Calculated properties

When an O interstitial in hexagonal Ti3SiC2 [No. 194] (O takes a site of C and pushes that atom out, under 1 bar of O2, if no compound forms) is calculated with RPBE on rescaled r2SCAN geometries (remark: not checked against measurements; the lowest interstitial has a host atom off its site, which may take a high barrier to reach; beyond the dilute limit, so only a formal value), the common logarithm of the equilibrium O-to-host atom ratio in solid solution at 100 °C is 23.6, the common logarithm of the equilibrium O-to-host atom ratio in solid solution at 400 °C is 11.1 and the common logarithm of the equilibrium O-to-host atom ratio in solid solution at 800 °C is 5.3.

When an O interstitial in tetragonal Ta4N5 [No. 87] (under 1 bar each of H2O and H2, if no compound forms) is calculated with r2SCAN (remark: not checked against measurements), the common logarithm of the equilibrium O-to-host atom ratio in solid solution at 100 °C is -41.6, the common logarithm of the equilibrium O-to-host atom ratio in solid solution at 400 °C is -24.2 and the common logarithm of the equilibrium O-to-host atom ratio in solid solution at 800 °C is -16.0.

We ran RPBE on rescaled r2SCAN geometries on an O interstitial in cubic RuTi [No. 221] (under 1 bar of O2, if no compound forms) (remark: not checked against measurements; beyond the dilute limit, so only a formal value) and found that its common logarithm of the equilibrium O-to-host atom ratio in solid solution at 100 °C is 8.9, its common logarithm of the equilibrium O-to-host atom ratio in solid solution at 400 °C is 3.0 and its common logarithm of the equilibrium O-to-host atom ratio in solid solution at 800 °C is 0.3.